DFT results

crystal	symmetry	case	functional	remark	result	measured
NbSe2	-	atomically thin sheet	DFT-PBEsol	-	density of states within about 0.2 eV of the Fermi level 0.899 states/eV per atom	-
La2CuAl	P4/mmm	-	DFT (LDA)	-	density of states within about 0.2 eV of the Fermi level 0.883 states/eV per atom; mean Fermi velocity 3.218 10⁵ m/s	-
PbTi3	P63/mmc, #194	at the lattice parameters of Ti3Sn	optB88-vdW	-	density of states within about 0.2 eV of the Fermi level 1.134 states/eV per atom	-
AuCd2	I4/mcm, #140	-	DFT (LDA)	-	density of states within about 0.2 eV of the Fermi level 0.330 states/eV per atom	-
TaCuRbN2	P-4m2, #115	-	vdW-DF-cx	-	density of states within about 0.2 eV of the Fermi level 0.586 states/eV per atom	-
GeSiCSn	Pmn21	-3% uniaxial strain along [100]	rSCAN	-	density of states within about 0.2 eV of the Fermi level 0.280 states/eV per atom	-
γ-AlTi	-	-	AM05	-	density of states within about 0.2 eV of the Fermi level 0.904 states/eV per atom; mean Fermi velocity 3.725 10⁵ m/s; energy relative to the CuPt type structure -225.2 meV/atom	-
L10 FeNi	P4/mmm	-	DFT (r2SCAN)	-	density of states within about 0.2 eV of the Fermi level 0.567 states/eV per atom; mean Fermi velocity 5.234 10⁵ m/s; spin polarisation near the Fermi level -50.91 %; largest spin moment on one atom 2.842 μB	Fe0.5Ni0.5 (alloy, Fm-3m): ordered moment = 2.54 μB (single crystal, for Fe, 300 K, disordered, neutron scattering)
CdZnO2	P4/mmm, #123	-	DFT (LDA)	doubtful	density of states within about 0.2 eV of the Fermi level 0.049 states/eV per atom	-
Al3PNSb	Imm2, #44	at the lattice parameters of Ga3PNSb	DFT-PBE	-	density of states within about 0.2 eV of the Fermi level 0.226 states/eV per atom	-
ZrHfN2	P4/mmm, #123	-1% biaxial strain parallel to (001)	WC	-	density of states within about 0.2 eV of the Fermi level 0.303 states/eV per atom; mean Fermi velocity 10.22 10⁵ m/s	-
MoTaTe4	Pm, #6	-	DFT (LDA)	-	density of states within about 0.2 eV of the Fermi level 0.590 states/eV per atom	-
RuSrBaO4	I4mm, #107	-	DFT-PBEsol	-	density of states within about 0.2 eV of the Fermi level 0.524 states/eV per atom	-
Sn2WS3Se3	P3m1, #156	-	rev-vdW-DF2	-	density of states within about 0.2 eV of the Fermi level 0.212 states/eV per atom	-
WNbTe4	-	atomically thin sheet, +3% in-plane uniaxial strain perpendicular to the shortest lattice vector, other dimensions fixed	DFT-PBE	-	density of states within about 0.2 eV of the Fermi level 0.695 states/eV per atom; energy relative to the unstrained cell 7.713 meV/atom; uniaxial stress, positive in tension 2.070 N/m	-
FeLi2O2	P-3m1, #164	at the lattice parameters of Li2MnO2	revTPSS	-	density of states within about 0.2 eV of the Fermi level 0.328 states/eV per atom; spin polarisation near the Fermi level -100 %; largest spin moment on one atom 3.563 μB	-
NiPd2CoGe4	Pm, #6	-1% biaxial strain parallel to (001)	AM05	-	density of states within about 0.2 eV of the Fermi level 0.321 states/eV per atom	-
hcp Co	P63/mmc	-	DFT-PBE	-	density of states within about 0.2 eV of the Fermi level 0.844 states/eV per atom; spin polarisation near the Fermi level -62.44 %; largest spin moment on one atom 1.656 μB	ordered moment = 1.72 μB (for Co, 0 K, neutron diffraction)
orthorhombic NiGe	-	-	WC	-	density of states within about 0.2 eV of the Fermi level 0.304 states/eV per atom	-
ZrFe2SrO6	P4/mmm, #123	under 12 GPa	PW91+U	-	density of states within about 0.2 eV of the Fermi level 0.384 states/eV per atom; spin polarisation near the Fermi level -53.82 %; largest spin moment on one atom 3.578 μB	-
B2 RuTi	-	+1.2% biaxial strain parallel to (111)	DFT-PBE	-	density of states within about 0.2 eV of the Fermi level 0.275 states/eV per atom; mean Fermi velocity 6.193 10⁵ m/s; energy relative to the unstrained cell 3.477 meV/atom; mean in-plane stress, positive in tension 3.861 GPa	-
Ta3V3GaGe	R3	at 20 GPa	DFT-PBEsol	-	density of states within about 0.2 eV of the Fermi level 1.425 states/eV per atom	-
Pt2Pd3Ge2Sn3	P3m1, #156	under 4 GPa	DFT (r2SCAN)	-	density of states within about 0.2 eV of the Fermi level 0.438 states/eV per atom	-
NiSi2	Fm-3m, #225	-	TPSS	-	density of states within about 0.2 eV of the Fermi level 0.304 states/eV per atom; mean Fermi velocity 6.516 10⁵ m/s	-